First-principles data

[MS2] cubic RbPbI3 (Pm-3m): calculated band gap = 1.27 eV
[rSCAN] SnZnTe₂ (P4/mmm) (remark: doubtful: it includes the strain energy of another functional's geometry): energy of formation = 0.19 eV/atom
[DFT (PBE)] Sc₄Se₃Te₃, 2D form: electron affinity = 4.91 eV
[rSCAN] LiZnP (F-43m): shear modulus (Hill average) = 57.50 GPa, Young's modulus (Hill average) = 135.8 GPa, elastic constant C11 = 140.1 GPa, elastic constant C12 = 36.19 GPa, elastic constant C44 = 61.55 GPa
[optB86b-vdW] Sn₂WCrS₈, 2D form, +4.5% biaxial strain in its plane (remark: doubtful: the average over energy may be far from the value at the Fermi level itself, and can even change the other way): density of states within about 0.2 eV of the Fermi level = 0.413 states/eV per atom
[DFT (PBE)] defect chalcopyrite ZnGa₂S₄, +2% biaxial strain in the (001) plane: hole mass (harmonic mean over directions) = 0.530 m_e, energy relative to the unstrained cell = 3.329 meV/atom, mean in-plane stress, positive in tension = 1.178 GPa
[DFT (PBE)] Ag₃AsSe₃ (R3c), -3% biaxial strain in the (0001) plane, other dimensions held: hole mass (harmonic mean over directions) = 0.445 m_e, energy relative to the unstrained cell = 7.985 meV/atom, mean in-plane stress, positive in tension = -1.765 GPa
[PET-OMat-S (machine-learned potential)] BeZn2SSe2 (P3m1): bulk modulus = 64 GPa